First-principles data

Calculations on Bi<sub>Ta</sub> in MoTaS<sub>3</sub>Se (No. 156) (site fraction 1/4) with DFT (LDA) yield a DOS within ~0.4 eV of E<sub>F</sub> of 0.209 states/eV per atom.

With DFT-r2SCAN, we obtain for a neutral Ru vacancy in YRu2Si2 (I4/mmm) (25-atom cell) a DOS within ~0.4 eV of E<sub>F</sub> of 0.504 states/eV per atom.

Calculations on CoRh (No. 166) with RPBE yield a DOS within ~0.4 eV of E<sub>F</sub> of 1.348 states/eV per atom, a spin polarization near E<sub>F</sub> of -35.24 % and a highest spin magnetic moment among all atomic sites of 1.931 Bohr magnetons.

With DFT-PBEsol, we obtain for ullmannite-type NiSbSe a DOS within ~0.4 eV of E<sub>F</sub> of 0.452 states/eV per atom.